{"formula": "CH₃C(O)OOH + SiF₃(CH₃) → CH₃COOH + SiF₃(OCH₃) (in water)", "case": "purely implicit solvation in pure water, undissociated molecules at 1 M", "xc": "DLPNO-CCSD(T)/CBS//B3LYP-D4 plus ωB97M-V/SMD solvation", "remark": "checked against only a few measurements", "Gibbs energy of reaction at 25 °C [kJ/mol]": -319.1}